DFT results

yttrium trifluoride (space group Pm-3m) was studied in r2SCAN, where its computed lowest direct bandgap equals 8.402 eV.

Within WC, SiGe (space group I-4m2) is found to have a DOS within ~0.2 eV of E<sub>F</sub> of 0.372 states/eV per atom and a mean Fermi velocity ⟨v<sub>F</sub>⟩ of 12.96 10⁵ m/s.

HfGeO4 (space group Cmmm) (+3% biaxial strain in the (001) plane, other dimensions held) was studied in SevenNet-l3i5 (machine-learned potential), where its lowest q = 0 optical phonon frequency ν<sub>opt</sub> (minus sign if imaginary) equals 133.2 cm-1.

Within PBE+D3(BJ), AgYF<sub>2</sub>I<sub>2</sub> (space group R3m) (remark: doubtful) is found to have a one-third of the trace of the high-frequency dielectric tensor of 4.212 and a directionally averaged long-wavelength refractive index of 2.052.

Within MACE-MPA-0 (machine-learned potential), lead mercury sulfide (PbHg<sub>3</sub>S<sub>4</sub>) (space group R3m) (remark: without LO-TO splitting) is found to have a highest phonon wavenumber at q = 0 (without LO–TO splitting) of 247 cm-1.

zirconium diselenide (space group P-3m1) was studied in GFN1-xTB (tight binding) (remark: doubtful: it relaxed to a cell whose proportions differ from the given one's by over 8%), where its mean atomic volume equals 24.4 Å^3/atom.

Within HSE06, Sn<sub>2</sub>Se<sub>3</sub>S (space group R-3m) is found to have a computed E<sub>gap</sub> of 1.08 eV.

Within PET-OMat-S (machine-learned potential), the Pt-Cu compound Pt<sub>2</sub>Cu<sub>3</sub> (space group R-3m) ((11-20) biaxial strain, ε = +2%) is found to have a strain energy E<sub>s</sub> of 10.23 meV/atom and a mean in-plane stress σ<sub>∥</sub> (positive = tensile) of 5.862 GPa.

indium silver oxide (InAgO) (space group Cmme) was studied in r2SCAN (remark: doubtful: it relaxed to a cell whose proportions differ from the given one's by over 8%), where its enthalpy of formation equals -0.36 eV/atom.

titanium monosilicide (space group Fm-3m) was studied in LDA, where its mean atomic volume equals 15.5 Å^3/atom.

Within PBEsol, ZrSiO4 (space group P21/m) is found to have a ⟨d⟩ from the Si site to its 5 NNs of 1.737 angstrom.

barium chromium nickel oxide (BaCrNiO<sub>4</sub>) (space group Pmmn) was studied in PBE+U, where its max. atomic spin moment m<sub>s</sub> equals 2.720 μ_B.